## Mg6LiB2 [P3m1]
GGA-PBEsol results
enthalpy of formation: -0.01 eV/atom

## AgCu7P16 [P1], temperature: 600, bands: hse06, carriers: holes, doping: 19
r2SCAN's bands fitted to HSE06's (with spin-orbit coupling) results
input bandgap (HSE06+SOC): 1.49 eV

## La2Ba3Ge2Se4 [R-3m], wavelength: 555, thickness: 200
GGA-PBEsol results
yellowness (b*): -2
chroma √(a*² + b*²): 4
integrated solar absorptance A_sol of an optically flat surface: 65 %
visible light transmittance of a film 200 nm thick: 1 %
bandwidth of hyperbolic dispersion: 0.00 eV
reflectance difference between polarizations at 555 nm: 3 points

## AlIr2ReY4CaH24 [P3m1]
r²SCAN results
rigidity modulus: 31 GPa
Young's modulus (Y): 80 GPa

## Be4Ni3Si2 [R3m]
r²SCAN results
r2SCAN resistivity of a square wire of width 8 nm at 300 K: 18.9 μΩ-cm

## LiCrC2O6(0001) slab [R-3]
r2SCAN+U results
remark: may be polar
surface energy per unit area: 1.10 J m⁻²

## ordered Sn0.75Ge0.25 [Pmn21]
GGA-PBEsol results
enthalpy of formation: 0.07 eV/atom

## ZnNH2Cl [I4mm]
r²SCAN results
net spin moment: 0.00 μ_B/atom